r2SCAN+rVV10 predicts that rhombohedral MoW₁₃Ta₁₄O₇₆Te (space group R3) has a V/N of 15.6 Å^3/atom.